DFT results

* gaseous AlMe2(NEt2), name: (diethylamido)dimethylaluminium: ωB97M-V//ωB97X-D3(BJ) positive-ion energy change on relaxing from the neutral's geometry -0.49 eV
* gaseous WOCl4(C2H4), name: tetrachloro(ethylene)oxotungsten: ωB97M-V//ωB97X-D3(BJ) E(cation//rearranged cation) − E(cation//neutral) -1.18 eV, anion relaxation energy (E_relaxed − E_neutral geometry) -0.28 eV
* gaseous Si(iBu)F3, name: trifluoro(isobutyl)silane: ωB97M-V//ωB97X-D3(BJ) positive-ion energy change on relaxing from the neutral's geometry -0.98 eV
* gaseous Ta(SH)4, name: tetrakis(sulfanyl)tantalum: ωB97M-V//ωB97X-D3(BJ) positive-ion energy change on relaxing from the neutral's geometry -0.46 eV
* gaseous Hf(NMe2)2(NEtMe), name: bis(dimethylamido)(ethylmethylamido)hafnium: ωB97M-V//ωB97X-D3(BJ) positive-ion energy change on relaxing from the neutral's geometry -0.23 eV
* gaseous ZnH(NEtMe), name: (ethylmethylamido)hydridozinc: ωB97M-V//ωB97X-D3(BJ) positive-ion energy change on relaxing from the neutral's geometry -0.17 eV
* gaseous LaCl3(NCMe), name: (acetonitrile)trichlorolanthanum: ωB97M-V//ωB97X-D3(BJ) positive-ion energy change on relaxing from the neutral's geometry -1.17 eV, anion relaxation energy (E_relaxed − E_neutral geometry) -0.93 eV
* gaseous AlCl(OtBu), name: (tert-butoxo)chloroaluminium: ωB97M-V//ωB97X-D3(BJ) E(cation//rearranged cation) − E(cation//neutral) -1.36 eV, anion relaxation energy (E_relaxed − E_neutral geometry) -0.53 eV